Computed values

| formula | case | functional | remark | log10 of net reaction events per site per second at 150 °C, disregarding competing reactions | log10 of net reaction events per site per second at 250 °C, disregarding competing reactions | log10 of net reaction events per site per second at 350 °C, disregarding competing reactions | log10 of net reaction events per site per second at 450 °C, disregarding competing reactions |
|---|---|---|---|---|---|---|---|
| bare TiN(100) | reaction Hacac → C5H7O2* + H* (by C-H scission, with the H going to the surface's N; Hacac = acetylacetone (enol)), 1.16 nm² cell, gas at 10 Pa | transition-state theory on optB88-vdW//r²SCAN+rVV10 | r2SCAN+rVV10 missed its lab check on sticking probabilities; the product can fall back, so it assumes a further step that takes 1 s; with estimated vibrations | -9.1 | -7.1 | -6.2 | -7.1 |